DFT results

Within r²SCAN, NbP (space group P-6m2) is found to have a median phonon energy weighted by contribution to the resistivity at 77 K of 22 meV.

Within r²SCAN, trigonal Cu₂ScAlO₄ (space group No. 164) is found to have a highest polar longitudinal optical phonon frequency of 807 cm-1.

Within r²SCAN+rVV10, monoclinic ordered ZnSnSb₀.₅P₁.₅ (space group No. 5) is found to have a d_NN(Zn–P) of 2.37 Å, a d_NN(Sn–P) of 2.52 Å and a d_NN(Zn–Sb) of 2.61 Å.

ZnCoTeO6 (space group P-31c) was studied in r²SCAN+U and HSE06, where its frequency of the most intense IR-active phonon equals 448 cm-1, its integrated molar absorption coefficient of the strongest IR band equals 2577 km/mol, its total infrared intensity equals 6334 km/mol and its highest polar longitudinal optical phonon frequency equals 733 cm-1.